Calculated properties

amorphous SiO2 with one OH group to six Si (modelled as Si36O75H6), reaction Si-O + H2S → Si-SH + H-O of one molecule with one Si-O bond, at one 1.61 Å bond picked as typical, with the attacked Si bonded to 4 O, and the leaving O to 2 Si at an angle of 156° to the bond, in the product by r2SCAN+rVV10 (remark: the glass is a bond-switching model) → Si–O distance (attacked atom to leaving atom) 2.90 Å, Si···S separation of the attacked centre and the guest molecule's S 2.12 Å, S(molecule)–H(transferred) distance 3.82 Å, r(leaving O···transferred H) 0.97 Å